Task: estimate the HISS result for N on O's site near the interface of amorphous SiO₂ on amorphous InGaZnO₄ (model 2) (within non-crystalline InGaZnO₄, 3.5 Å from interface no. 1) (remark: one site in one model; one charge is only metastable; the glass itself may hold the carrier; includes a wider rearrangement of the stack; an unsure charge correction; the same calculation in HSE06 missed its lab check).
Answer: thermodynamic transition level ε(+4/+3) relative to the valence band maximum of amorphous InGaZnO₄ 3.69 eV

Task: estimate the HSE06 hybrid DFT result for N_O-H complex near the a-Al₂O₃/a-InGaZnO₄ interface (within non-crystalline InGaZnO₄, 0.2 Å from interface no. 1) (remark: one site in one model; a metastable level; the glass itself may hold the carrier; the passivant doesn't stay bonded at the defect; includes a wider rearrangement of the stack; this method missed its lab check).
Answer: thermodynamic transition level ε(+3/+2) relative to the valence band maximum of amorphous InGaZnO₄ 2.10 eV and thermodynamic transition level ε(+2/+1) relative to the valence band maximum of amorphous InGaZnO₄ 2.10 eV